{"compound": "monoclinic CaAuBiSe3(001) surface", "space_group": "P21/m", "system": "9.5 Å film", "method": "PBEsol+D3", "electron affinity [eV]": 4.71}
{"compound": "rhombohedral CdHg3Se2Te2(11-20) surface", "space_group": "R3m", "system": "8.9 Å film", "method": "r2SCAN", "electron affinity [eV]": 4.33}
{"compound": "trigonal BaCoO2(10-10) surface", "space_group": "P3121", "system": "16.4 Å film", "method": "HSE06", "electron affinity [eV]": 1.62}
{"compound": "KCNSe", "space_group": "Pbcm", "system": "(010) surface, 10.0 Å film", "method": "HSE06@PBE", "electron affinity [eV]": 1.62}
{"compound": "rhombohedral SrNiF6(11-20) surface", "space_group": "R-3m", "system": "10.7 Å film", "method": "PBEsol+U", "electron affinity [eV]": 7.59}
{"compound": "rhombohedral CdAl4As4Se(11-20) surface", "space_group": "R3m", "system": "4.0 Å film", "method": "r2SCAN", "electron affinity [eV]": 3.45}
{"compound": "rhombohedral Sc2CSe(11-20) surface", "space_group": "R3m", "system": "5.6 Å film", "method": "optB86b-vdW", "electron affinity [eV]": 3.16}
{"compound": "hexagonal SrHOCl(11-20) surface", "space_group": "P63mc", "system": "6.2 Å film", "method": "PBEsol", "electron affinity [eV]": 1.60}
{"compound": "In2MnZr2S6", "space_group": "C2/m", "system": "(010) surface, 10.9 Å film", "method": "r2SCAN", "remark": "not the ground state", "electron affinity [eV]": 4.44}
{"compound": "alpha-quartz GeO2", "space_group": "P3121", "system": "(10-11) surface, 13.8 Å film", "method": "HISS", "electron affinity [eV]": 6.38}
{"compound": "orthorhombic MgGaNO(100) surface", "space_group": "Pca21", "system": "11.2 Å film", "method": "r²SCAN+SOC", "electron affinity [eV]": 3.08}
{"compound": "rhombohedral ordered Mg0.8Zn0.2Se(11-20) surface", "space_group": "R3m", "system": "4.1 Å film", "method": "N12-SX", "electron affinity [eV]": 2.78}
{"compound": "delafossite ScCuO2(11-20) surface", "space_group": "R-3m", "system": "4.8 Å film", "method": "LDA", "electron affinity [eV]": 2.31}
{"compound": "NaRuPb2O6", "space_group": "P21/c", "system": "(001) surface, 4.0 Å film", "method": "r2SCAN", "electron affinity [eV]": 4.71}
{"compound": "orthorhombic SrMgZn2F8(010) surface", "space_group": "Cmmm", "system": "10.6 Å film", "method": "r²SCAN+D3(BJ)", "electron affinity [eV]": 2.58}
{"compound": "LiBaGaP2", "space_group": "C2/m", "system": "(100) surface, 21.6 Å film", "method": "r2SCAN", "electron affinity [eV]": 2.57}